First-principles data

We ran HSE06 ΔSCF on r2SCAN geometries on an In atom (with a share of the trapped electrons; neighbours O at 2.09, 2.10, 2.23 and 2.37 Å; nearest metal In at 2.81 Å; 1.96 Å from the defect) at an O vacancy (charge 0; the missing O was bonded to 2 In and 1 Zn; nearest metals In at 1.7 Å, In at 2.0 Å, Zn at 2.6 Å, Ga at 3.4 Å and Ga at 3.7 Å) in InGaZnO4 in the amorphous state (remark: not checked against measurements; a learned potential made the glass) and found that its core-electron binding energy shift ΔCEBE of In 3d from the In mean in the defect-free film is -0.38 eV.

We ran transition-state theory on optB88-vdW//r2SCAN+rVV10 on 1,2,4-triazole adsorbed on non-crystalline SiO2 with 4.1 surface OH groups per square nanometer (cell footprint 1.45 nm², gas pressure set to 10 Pa) (remark: not checked against measurements; one patch of a glass that a learned potential made; the slab has a lower form) and found that its lg θeq for molecular adsorption at 250 °C, with no reactions considered is -1.0.